| Crystal | Case | Functional | Remark | Result |
|---|---|---|---|---|
| an N vacancy near the interface of SiO2 on the polar faces of GaN | 3.9 Å into the GaN from interface 1, the Ga face, (0001), of GaN against SiO2 | HSE06 | one site in one model; this method missed its lab check | transition level above valence band of GaN (+3/+1) 0.52 eV; transition level above valence band of GaN (+1/0) 2.89 eV; transition level above valence band of GaN (0/-1) 2.94 eV |
| Si on Ga's site with added H near the interface of Al2SiO5 on GaN(0001) | 3.5 Å into the GaN from interface 1, the Ga face, (0001), of GaN against Al2SiO5 | TASK | one site in one model; the passivant doesn't stay bonded at the defect; the same calculation in HSE06 missed its lab check | transition level above valence band of GaN (+2/0) 1.98 eV |
| missing nitrogen atom with 2 added hydrogen atoms near the interface of Si3N4 with the polar faces of GaN | 1.5 Å into the amorphous Si3N4 from interface 1, the Ga face, (0001), of GaN against Si3N4 | HISS | one site in one model; a metastable level in HSE06; the glass itself may hold the carrier; the passivant doesn't stay bonded at the defect; the defect moves or rebonds away from this site; the same calculation in HSE06 missed its lab check | transition level above valence band of GaN (+2/+1) 0.63 eV |
| V_O–N pair near the Al2O3/GaN(0001) heterointerface | 0.8 Å into the amorphous Al2O3 from interface 1, the Ga face, (0001), of GaN against Al2O3 | TASK | one site in one model; the same calculation in HSE06 missed its lab check | transition level above valence band of GaN (+1/0) 0.20 eV; transition level above valence band of GaN (0/-1) 0.64 eV |
| missing nitrogen atom near the interface of Al0.25Ga0.75N coherently grown on GaN(0001) | 1.0 Å into the Al0.25Ga0.75N from interface 1, the Ga face, (0001), of GaN against Al0.25Ga0.75N | TASK | one site in one model; a metastable level in HSE06; the same calculation in HSE06 missed its lab check | transition level above valence band of GaN (+3/+2) 0.08 eV |
| an Al vacancy near the interface of pseudomorphic Al0.5Ga0.5N on GaN(0001) | 3.5 Å into the Al0.5Ga0.5N from interface 2, the N face, (000-1), of GaN against Al0.5Ga0.5N, at a site bonded to 4 N | r2SCAN | one site in one model; one charge is only metastable; the defect moves or rebonds away from this site; not converged with the cell's size; the same calculation in HSE06 missed its lab check | transition level above valence band of GaN (+4/+3) -0.61 eV; transition level above valence band of GaN (+3/0) -0.05 eV |
| an N vacancy near the interface of HfO2 on GaN(0001) | 4.1 Å into the GaN from interface 1, the Ga face, (0001), of GaN against HfO2, at a site bonded to 4 Ga | r2SCAN | one site in one model; one charge is only metastable; the same calculation in HSE06 missed its lab check | transition level above valence band of GaN (+2/+1) -0.02 eV; transition level above valence band of GaN (+1/-1) 2.40 eV; transition level above valence band of GaN (0/-1) 2.44 eV |